Calculated properties

PtPdS<sub>4</sub>, two-dimensional structure | DFT-PBEsol | ionization potential 6.3 eV
InScN<sub>2</sub> (space group No. 160) | PET-OMat-S (machine-learned potential) | shear modulus (Hill average) 47.65 GPa | Young's modulus (Hill average) 127.1 GPa | elastic constant C11 211.7 GPa | elastic constant C12 97.02 GPa | elastic constant C13 78.26 GPa | elastic constant C33 214.3 GPa
MoReSe<sub>4</sub> (space group No. 187), at p = 3 GPa | PBE+D3(BJ) | density of states within about 0.2 eV of the Fermi level 0.496 states/eV per atom
NiCu<sub>3</sub> (space group No. 47), -1.2% isotropic strain within the (001) plane | MACE-MPA-0 (machine-learned potential) | energy relative to the unstrained cell 2.784 meV/atom | mean in-plane stress, positive in tension -3.213 GPa
1T-SnSe2 (space group P-3m1), -1% biaxial strain in the (0001) plane | HSE06@PBE | calculated band gap 1.0 eV [observed: SnSe2 (P-3m1): band gap = 1.0 eV (n-type)]
Al<sub>7</sub>Ga<sub>2</sub>P<sub>3</sub>As<sub>6</sub> (space group No. 8), uniaxial [100] strain of -1.5% | DFT-PBEsol | hole mass (harmonic mean over directions) 0.237 m_e | energy relative to the unstrained cell 1.777 meV/atom | uniaxial stress, positive in tension -1.689 GPa
KFeTe<sub>2</sub>O<sub>6</sub> (space group No. 186) | PBE+U | energy of formation -1.7 eV per atom
HfZrO<sub>4</sub> (space group No. 115), uniaxial [001] strain of -2% | MACE-MPA-0+D3(BJ) (machine-learned potential) | energy relative to the unstrained cell 4.364 meV/atom | uniaxial stress, positive in tension -6.363 GPa
Nb2Ta3Ru3 (space group R-3m), at 12 GPa | BLYP | volume 17 Å³ per atom
TaInS<sub>2</sub> (space group No. 187) | DFT-PBE | density of states within about 0.2 eV of the Fermi level 0.365 states/eV per atom | mean Fermi velocity 5.132 10⁵ m/s | Drude plasma energy (mean over directions) 3.716 eV | Drude plasma energy (in the basal plane) 4.055 eV | Drude plasma energy (along c) 2.925 eV | resistivity times mean free path, ρλ (mean over directions) 21.48 10⁻¹⁶ Ω m²
Ni4SiGe3 (space group Pm), on the lattice of Pt4SiGe3 | DFT-PBEsol | mean distance to the nearest neighbour 2.421 Å | mean distance from the Ni site to its 10 nearest neighbours 2.721 Å
Rb<sub>2</sub>K<sub>3</sub>Cl<sub>5</sub> (space group No. 12) | PBE0@PBE | calculated smallest direct gap 7.415 eV